Crystal  Space group  Case  Functional  Remark  Result
Zn₂LiNaK₂Se₄  No. 21  -  optB88-vdW  -  calculated E_g 1.38 eV
ScZn3InO6  R3m  at 2 GPa  DFT-r2SCAN  without LO-TO splitting  highest-frequency Γ mode without LO–TO splitting 688 cm-1
Ni₂Ge  No. 194  biaxial ε_∥ = -0.5%, (112̄0) plane  DFT-PBEsol  without LO-TO splitting  highest-frequency Γ mode without LO–TO splitting 301 cm-1
LaZnAl3  I-4m2  -  DFT-PBEsol  without LO-TO splitting  highest-frequency Γ mode without LO–TO splitting 390 cm-1